Simulation summary

Chlorine at the boron position in ZrTaB<sub>2</sub> [R-3m] (doped with 7.14% chlorine) was studied in optB88-vdW, where its average DOS within approximately ±0.4 eV of the Fermi level equals 0.278 states/eV per atom.
Arsenic at the selenium position in 1T-TiSe<sub>2</sub> (1/18 substitution) was studied in LDA, where its average DOS within approximately ±0.4 eV of the Fermi level equals 0.331 states/eV per atom.
Within GGA-PBEsol, MnBiFeRuO<sub>6</sub> [R3] (remark: not the ground state; doubtful: the average over energy may be far from the value at the Fermi level itself, and can even change the other way) is found to have an average DOS within approximately ±0.4 eV of the Fermi level of 0.655 states/eV per atom and a spin polarization P close to the Fermi level of -36.78 %.
Within r²SCAN, neutral ruthenium on the nickel site in RuNiAl<sub>3</sub> [I4mm] (periodic cell with 25 atoms) is found to have an average DOS within approximately ±0.4 eV of the Fermi level of 0.298 states/eV per atom.